First-principles data

* orthorhombic CNNbTa [Pmm2, #25], 1:1 superlattice: MACE-MPA-0 (machine-learned potential) Voigt–Reuss–Hill shear modulus 117.6 GPa, VRH-averaged elastic modulus E 313.9 GPa, ω_max(Γ) of the simulation cell 532.8 cm^-1